With LAK on r2SCAN geometries, we obtain for an O atom (bonded to 3 Ga; 3.60 Å from the defect) at interstitial H (charge +1; as a hydroxyl; nearest metals Ga at 2.4 Å, Ga at 2.4 Å, Ga at 2.6 Å, Ga at 2.9 Å and Ga at 2.9 Å) in a-Ga-Zn-O (cation ratio Ga:Zn = 2:1) (remark: such values missed their lab check; a learned potential made the glass; includes a lasting rearrangement of the glass) an oxygen-17 quadrupolar coupling C_Q of 3.45 MHz.

Calculations on an O atom (bonded to 2 Si at 1.62 to 1.65 Å with an angle of 127°; 2.8 Å from the defect's centre; 4.3 Å into the amorphous SiO2 from the electrode's outer plane) at N on O's site (1.9 Å into the amorphous SiO2 from the electrode's outer plane) in a stack of TiN(001)/a-SiO$_2$/TiN(001) MIM structure with 1.7 added oxygen atoms per nm² with r²SCAN (remark: one small model of the interface) yield a q$_{Bader}$(O) in the ground state of -1.67 e and an increase in electron population on the core-hole atom from states within about 1 eV of the Fermi energy of 0.00.

Calculations on a defect pair of Fe on the Ga site and In on the Ga site in gallium mononitride (GaN) (charge 0, spin 5/2, about Cs symmetry, nucleus: Ga with 4 N at 1.94 to 1.95 Å, 3.17 Å from the atom with the most spin, mean of 2 alike) with r2SCAN on HSE06 geometries (remark: the isotropic part lacks core polarization; in a test radical the isotropic part was over 25% off the all-electron value) yield a gallium-69 contact hyperfine constant of 7.07 MHz and a ⁶⁹Ga anisotropic hyperfine parameter b (A∥ = a + 2b) of 0.98 MHz.

With HSE06, we obtain for a defect pair of Y on the Al site and a N monovacancy in aluminium nitride (AlN) (most stable configuration of each charge state) (remark: the spin is unsure; not checked against measurements) an ε(0/-1) − E$_{VBM}$ at ΔV/V = -1.5% (hydrostatic) of 4.404 eV, an ε(0/-1) − E$_{VBM}$ at ΔV/V = +1.5% (hydrostatic) of 4.334 eV, an ε(0/-1) − E$_{VBM}$ at -2% biaxial (001) strain of 4.701 eV, an ε(0/-1) − E$_{VBM}$ at +2% biaxial (001) strain of 4.036 eV, a defect level E(0/-1) − E$_v$ in the most stable orientation, uniaxially stressed along [100] to -1% strain of 4.470 eV and a defect level E(0/-1) − E$_v$ in the most stable orientation, uniaxially stressed along [100] to +1% strain of 4.304 eV.

Calculations on In_i point defect near the interface of a-Al$_2$O$_3$ on a-InGaZn$_4$O$_7$ (depth 1.6 Å in amorphous InGaZn$_4$O$_7$ measured from interface 2, bonds to 5 O in the +3 charge state and to 4 O and 1 Zn in the +1 state) with HSE06 (remark: one site in one model; includes a wider rearrangement of the stack; the defect moves or rebonds away from this site; not converged with the cell's size; its depth differs with its charge; this method missed its lab check) yield an effective electron correlation energy, U_eff, of the defect in charge state +2 of -0.65 eV.

Calculations on Ir migration by the vacancy mechanism in Ni2Al3 (P-3m1) (on Ni's site, paired with a vacancy of Ni) with r²SCAN (remark: not checked against measurements) yield a binding energy of the solute–vacancy pair (positive values mean binding) of 0.11 eV.

With r2SCAN ΔSCF, we obtain for a hydroxyl's O at interstitial H (charge -1; with two electrons trapped on metals) in amorphous InGaZnO$_4$ (remark: a learned potential made the glass; without the cell's charged background, about 0.2 eV higher per unit of positive charge; some sites may ionize in a larger cell; some sites aren't minima in HSE06; most sites include a lasting rearrangement of the glass; most sites are probably less stable than at charge +1) a ΔE$_B$(O 1s) relative to the O average in the defect-free film (mean of 64 sites) of 1.10 eV, an O 1s BE shift vs. the defect-free film's O mean (lowest of 64 sites) of 0.00 eV, an O 1s core-level binding energy shift relative to the O average in the defect-free film (maximum over 64 sites) of 2.18 eV and an O 1s ⟨ΔE$_b$⟩ over the 5 sites with bonds to 2 Ga (zero at the mean O binding energy of the film without defects) of 1.43 eV.

Calculations on P in an interstitial position in GaAlSb$_2$ (P$\bar{4}$m2, tetragonal) (ordered compound, μ$_i$ set to the pure elements) with r2SCAN+rVV10 with HSE06 band edges (remark: a lower state may be missing; not checked against measurements) yield a formation energy with the Fermi level at midgap of 2.32 eV and a most stable charge state with the Fermi level at midgap of -1 e.

Calculations on Se on the F site in rhombohedral yttrium oxide fluoride (R$\bar{3}$m, rhombohedral) with r²SCAN yield a distance between Se and its nearest neighbor Y in the -1 charge state of 2.58 Å and a displacement of Se from the lattice site in charge state -1 of 0.14 Å.

Calculations on a CuInP2S6-type monolayer of CuGaP2Se6 in its polar form (the polar form is taken with its dipole pointing up, doped by two symmetric gates, carriers at 300 K, atoms held fixed, steps are vacuum above minus below, each extrapolated to the plane midway between the outermost atoms) with r2SCAN+rVV10 (remark: not checked against measurements) yield a potential step ΔV at 10×10¹³ cm⁻² hole doping of 384.5 mV, a potential step ΔV at 3×10¹³ cm⁻² hole doping of 380.5 mV, a potential step ΔV at 1×10¹³ cm⁻² hole doping of 371.0 mV, an electrostatic potential jump in the absence of free carriers of 360.9 mV, a potential step ΔV at 1×10¹³ cm⁻² electron doping of 351.3 mV and a potential step ΔV at 3×10¹³ cm⁻² electron doping of 334.5 mV.

With r2SCAN on HSE06 geometries, we obtain for W on the Hf site in hafnium zirconate (HfZrO$_4$) (Pc, monoclinic) (polar orthorhombic phase, Hf and Zr in alternate (001) planes, charge +1, spin 1/2, about C1 symmetry, nucleus: Hf with 7 O at 2.02 to 2.26 Å, 3.79 Å from the atom with the most spin) a N↑ − N↓ in the atom's Voronoi cell of 0.003 electrons.

Calculations on wurtzite Al$_{0.67}$Sc$_{0.33}$N with 2.08% Si on the cation sublattice and 2.08% C on the anion sublattice (zero pressure, single Al$_{31}$Sc$_{16}$SiCN$_{47}$ SQS realization, uniform (no nucleation or domain walls) switching through the layered hexagonal structure) with r2SCAN+rVV10 yield an average displacement of the anions with respect to the cations of 1.038 Å and an effective anion charge averaged over the switching path of -3.04 e.